DFT results

formula  space group  system  method  remark  result
Cu2InAlS2TeSe  #1  2/2 superlattice  DFT-r2SCAN  -  density ρ 4.958 g/cm³; ⟨d_NN⟩ 2.367 angstrom; unit-cell edge length a 5.656 angstrom; unit cell dimension b 5.663 angstrom; cell length c 11.29 angstrom; average distance from Se to its 4 nearest neighbors 2.496 angstrom
BaSrNi2Zn2Si2Ge2  #21  1/1 superlattice  DFT (LDA)  doubtful: it includes the strain energy of another functional's geometry  formation energy -0.44 eV atom⁻¹
Ag2AuIn intermetallic  #156  -  PBEsol+D3(BJ)  -  average DOS within approximately ±0.4 eV of the Fermi level 0.258 states/eV per atom
HfTiS4 (hafnium titanium sulfide)  #164  4/4 superlattice  rVV10  -  average volume per atom 21.2 Å^3/atom